First-principles data

Formula; Space group; Case; Method; Result
Na2BeO2; Ibam; ion: Na, by: vacancy, directions: 1; r2SCAN (on a learned potential's structures, which DFT didn't relax again where its forces were small, with any size correction from that potential's own relaxations); Na vacancy migration barrier along the lowest-energy path 0.01 eV
AgAlO3; Pmma; -; r²SCAN; average volume per atom 12.5 Å³/atom